monoclinic Fe3 Se4 (C2/m), biaxially strained by -0.8% in the (010) plane | PBEsol | density of states N(E) averaged over approximately E$_{F}$ ± 0.2 eV 0.890 states/eV per atom | spin polarization P close to the Fermi level -20.30 % | maximum local spin moment 1.190 μB [measured: unstrained Fe3 Se4 (monoclinic, pseudo NiAs type, C2/m): ordered moment = 2.89 μB (powder, for Fe, 4.2 K, Fe(1) site, 2(c), neutron diffraction)]